Calculated properties

Compound, Space group, System, Theory, Remark, Result, expt.
yttrium trichloride, P63/m, -, vdW-DF-C09, -, calculated band gap 3.85 eV, -
w-boron nitride, P63mc, -, rev-vdW-DF2, -, lattice constant a 2.551 Å; lattice constant c 4.221 Å; density 3.464 g/cm³; mean distance to the nearest neighbour 1.565 Å; shortest distance from B to another atom 1.565 Å, "a = 2.55 Å (wurtzite, 300 K), density 3.454 g/cm³ (wurtzite, calculated from X-ray data)"
NaSr2AsI2, P-6m2, -, PET-MAD-S 1.6 (machine-learned potential), without LO-TO splitting, highest zone-center phonon 190 cm⁻¹, -
9R elemental lithium, -, -, r²SCAN, -, density of states within about 0.4 eV of the Fermi level 0.431 states/eV per atom, -
CoNi3Si4, Pmc21, biaxially strained by +2.4% in the (001) plane, SevenNet-l3i5 (machine-learned potential), -, volume 12.4 Å³ per atom, -
tin dichloride, -, sheet, r²SCAN, -, mean in-plane Young's modulus of the sheet 16.25 N/m, -
WMo3S6Se2, Pm, [010] axis strained uniaxially by -0.5%, PBE+D3(BJ), -, volume 17.9 Å³ per atom, -
Ba2NiMoO6, Fm-3m, constrained to the Sr2NiMoO6 lattice, LAK, -, magnetic moment 0.20 μB per atom, -